AlBN₂ (#160), +0.5% uniaxial strain along [0001]
functional: PBEsol
volume: 8.2 Å³/atom

cristobalite-like boron phosphate, +3% biaxial strain in the (100) plane, other dimensions held
functional: GLLB-SC
calculated band gap: 11.27 eV

InScN₂ (#115)
functional: PBEsol
elastic constant C13: 122.4 GPa
elastic constant C33: 166.3 GPa
elastic constant C44: 60.92 GPa
Poisson's ratio (Hill average): 0.358
longitudinal speed of sound in a polycrystal: 6.170 km/s
transverse speed of sound in a polycrystal: 2.901 km/s

3C-silicon carbide (#216), +1% biaxial strain in the (110) plane
functional: PBEsol
bulk modulus: 208 GPa
measured: unstrained SiC (β (cubic), F-43m): bulk modulus = 224 GPa